First-principles data

Si on Hf's site near the interface of monoclinic HfO2(001) on amorphous SiO2, 1.3 Å into the monoclinic HfO2 from interface 1, at a site bonded to 7 O by TASK (remark: one site in one model; a metastable level in HSE06; the same calculation in HSE06 missed its lab check) -> (+1/0) charge transition level above the VBM of monoclinic HfO2 0.31 eV, (0/-1) charge transition level above the VBM of monoclinic HfO2 5.30 eV, (-1/-2) charge transition level above the VBM of monoclinic HfO2 4.66 eV